Task: estimate the HSE06@PBE result for a (100) slab of RbNaLi2O2 (space group Pmn2_1) (t_film = 5.2 Å).
Answer: electron affinity χ 1.22 eV

Q: What does SevenNet-l3i5 (machine-learned potential) give for a neutral N vacancy (VN) (next to 4 In and 2 Y) in Y2InN3 (space group I4/mmm) (supercell size: 30 atoms, reference: pure elements)?
A: The defect formation enthalpy ΔH_f is 0.37 eV.

Task: estimate the LDA result for the (11-20) surface of ZrSiC2 (space group R3m) (9.9 Å film) (remark: doubtful: it includes the strain energy of another functional's geometry).
Answer: γ_surf 1.49 J m⁻²

Task: estimate the PBE result for Pd5Pt3Ge4Si4 (space group Pm) (remark: doubtful: it includes the strain energy of another functional's geometry).
Answer: ΔH_f -0.52 eV/atom

Q: What does PET-OMat-S+D3(BJ) (machine-learned potential) give for a substitutional Al impurity at the Ga site (AlGa) (site 3 of 4) in Ga6As5Sb (space group R3) (1 in every 12 substituted)?
A: The substitution energy is -0.23 eV.

Task: estimate the PBE result for a (10-10) surface slab of CdTe (approx. thickness 12 Å, S instead of the outermost Te).
Answer: electron affinity χ 4.57 eV

Q: What does r2SCAN+D3(BJ) give for a freestanding sheet of HfSSe (space group P2_1/m) (2-layer stack)?
A: The theoretical direct gap E_g,dir is 1.182 eV.

Task: estimate the PBE result for a neutral Sc-on-Al antisite defect (ScAl) in Ga3ScAl2N6 (space group P31m) (36 atoms/cell).
Answer: average outward displacement of the defect's nearest neighbors 0.150 Å and maximum host-atom displacement 0.161 Å

Task: estimate the SevenNet-l3i5 (machine-learned potential) result for a neutral Sb vacancy (site 1 of 2) in Mg3Sb2P4 (space group P-43m) (36-atom cell, from the pure elements).
Answer: defect formation enthalpy ΔH_f -1.41 eV

Measurements on the (110) surface of GaAs (F-43m) find an electron affinity of 4 eV (zinc blende, single crystal, (110) face, cleaved in UHV).
Task: estimate the r2SCAN result for a (110) slab of zinc-blende GaAs (t_film = 16.0 Å).
Answer: electron affinity χ 3.95 eV

Task: estimate the PBEsol result for MgIn2Sb (space group Cm).
Answer: DOS near E_F (about ±0.2 eV) 0.322 states/eV per atom and average band velocity magnitude at E_F 8.110 10⁵ m/s

Q: What does MACE-MPA-0 (machine-learned potential) give for a substitutional Mo impurity at the Fe site (MoFe) (site 3 of 3) in Fe7Ru (space group P-6m2) (1 in every 21 substituted)?
A: The substitution energy is -0.20 eV.

Task: estimate the LDA result for a freestanding sheet of Ge2Sc2Se5 (space group P-3m1) (1L nanosheet) (remark: doubtful: it includes the strain energy of another functional's geometry).
Answer: ΔH_f -1.06 eV/atom

Q: What does PW91 give for the (110) surface of Ti2ZnSn (space group Pmmm) (11.8 Å film) (remark: doubtful: it includes the strain energy of another functional's geometry)?
A: The γ_surf is 1.13 J m⁻².

Q: What does PBE give for the (110) surface of zinc-blende SiGe (space group F-43m) (6.0 Å film, hydrogen-capped)?
A: The E_surf with the bulk solid and H2 molecules as reference states is 0.225 J m⁻².

Task: estimate the PBE result for ilmenite-type LiAsO3 (space group R-3).
Answer: theoretical largest gap near E_F 3.392 eV and theoretical energy of the lowest unoccupied state relative to the highest occupied state 3.392 eV

Task: estimate the PBEsol result for a substitutional Sn impurity at the In site (SnIn) (4-fold site) in Ca2In2O5 (space group Ima2) (1 in every 8 substituted).
Answer: theoretical largest gap near E_F 0.679 eV and theoretical energy of the lowest unoccupied state relative to the highest occupied state 0.000 eV

Q: What does PET-MAD-S 1.6 (machine-learned potential) give for a substitutional As impurity at the Se site (AsSe) in CuRh2Se4 (space group I4_1/amd) (1 in every 16 substituted)?
A: The substitution energy is 0.67 eV.

Task: estimate the PBE+rVV10L result for a sheet of α-TiNI (space group Pmmn) (1 layer) (remark: doubtful: it includes the strain energy of another functional's geometry).
Answer: ΔH_f -1.31 eV/atom

Task: estimate the PBE result for CsKSnCl6 (space group F-43m).
Answer: mean high-frequency relative permittivity 2.740, static refractive index n(0) averaged over directions 1.655 and double refraction (n_e − n_o) 0.000

Task: estimate the r2SCAN result for hercynite (FeAl2O4) (remark: doubtful).
Answer: DOS near E_F (about ±0.4 eV) 0.393 states/eV per atom

Task: estimate the PET-MAD-S 1.6+D3(BJ) (machine-learned potential) result for NaLiAg2In4S8 (space group C2).
Answer: V/N 24.2 A^3/atom

Task: estimate the r2SCAN result for a substitutional Hf impurity at the Y site (HfY) in YGe3 (space group C2/c) (1 in every 8 substituted).
Answer: substitution energy 0.99 eV

Task: estimate the PBEsol result for a (100) slab of CsSrBr3 (space group Pnma) (t_film = 4.2 Å).
Answer: γ_surf 0.23 J m⁻²